Simulation summary

Task: estimate the HSE06 result for the rhombohedral Ag1 Cl1 (11-20) surface (R3m, #160) (4.2 Å film) (remark: doubtful: it includes the strain energy of another functional's geometry).
Answer: surface energy σ 0.10 J/m²

Task: estimate the r²SCAN result for the hexagonal Mg1 Ti5 (11-20) surface (P-6m2, #187) (5.8 Å film).
Answer: surface energy σ 1.75 J/m²

Task: estimate the PBEsol result for the trigonal O6 Ta2 V1 (11-20) surface (P-31m, #162) (7.7 Å film).
Answer: surface energy σ 1.32 J/m²

Q: What does PET-OMat-S (machine-learned potential) give for the cubic Ga2 La1 Sc1 (110) surface (Fm-3m, #225) (10.0 Å film)?
A: The surface energy σ is 0.88 J/m².

Task: estimate the PBEsol result for the (110) surface of Sc4PS4 (I4/m) (17.3 Å film).
Answer: surface energy σ 1.14 J/m²

Task: estimate the vdW-DF3-opt2 result for the hexagonal Ba3 N1 Sn1 (11-20) surface (P6_3/mmc, #194) (7.6 Å film) (remark: doubtful: it includes the strain energy of another functional's geometry).
Answer: surface energy σ 0.52 J/m²

Task: estimate the HISS+SOC result for the (100) surface of PbClI (P4/nmm) (9.5 Å film) (remark: doubtful: it includes the strain energy of another functional's geometry).
Answer: surface energy σ -0.01 J/m²

Task: estimate the r²SCAN result for the tetragonal Rh1 V2 W1 (110) surface (P4/mmm, #123) (6.4 Å film).
Answer: surface energy σ 2.78 J/m²

Task: estimate the MS-B86bl result for the tetragonal ordered MgSe0.5Te0.5 (110) surface (I-42d, #122) (4.4 Å film) (remark: doubtful: it includes the strain energy of another functional's geometry).
Answer: surface energy σ 0.29 J/m²

Task: estimate the PET-OMAD-S (machine-learned potential) result for the (010) surface of Y2PtSi (Amm2) (4.0 Å film).
Answer: surface energy σ 1.26 J/m²

Q: What does LDA give for the orthorhombic Ba1 Mg2 O3 (100) surface (Immm, #71) (5.3 Å film) (remark: doubtful: it includes the strain energy of another functional's geometry)?
A: The surface energy σ is 1.56 J/m².

Task: estimate the HSE06 result for the monoclinic H1 Lu1 O1 Se1 (100) surface (P2_1/m, #11) (15.2 Å film).
Answer: surface energy σ 0.48 J/m²

Task: estimate the HSE06 result for the trigonal Bi2 N1 Ti6 (0001) surface (P-3m1, #164) (19.2 Å film) (remark: doubtful: it includes the strain energy of another functional's geometry).
Answer: surface energy σ 1.61 J/m²

Q: What does PBEsol give for the monoclinic O4 Sb1 V1 (001) surface (P2_1/c, #14) (10.3 Å film) (remark: not the ground state)?
A: The surface energy σ is 0.27 J/m².

Q: What does r²SCAN give for the rhombohedral Al4 Co1 Ir2 (0001) surface (R-3m, #166) (13.3 Å film)?
A: The surface energy σ is 1.62 J/m².

Q: What does optB88-vdW give for the orthorhombic ordered HgSe0.5Te0.5 (110) surface (Pmn2_1, #31) (4.0 Å film) (remark: doubtful: it includes the strain energy of another functional's geometry)?
A: The surface energy σ is 0.47 J/m².